MACE-MPA-0+D3(BJ) (machine-learned potential) gives trigonal Se (space group P3221) (-2.4% biaxial strain in the (0001) plane) (remark: doubtful: it relaxed to a cell whose proportions differ from the given one's by over 8%) a lowest Γ-point phonon frequency excluding acoustic modes (imaginary reported as negative) of 86.94 1/cm.
SevenNet-0+D3(BJ) (machine-learned potential) predicts that YAlO3 (space group R-3c) has a lowest Γ-point phonon frequency excluding acoustic modes (imaginary reported as negative) of -49.89 1/cm.
DFT (PBE) gives RbPb2PBr2 (space group P-6m2) (-1% biaxial strain in the (0001) plane) a lowest Γ-point phonon frequency excluding acoustic modes (imaginary reported as negative) of 35.29 1/cm.
PET-OMat-S (machine-learned potential) gives Ti3Cu (space group Pm-3n, cubic) a lowest Γ-point phonon frequency excluding acoustic modes (imaginary reported as negative) of 137.2 1/cm.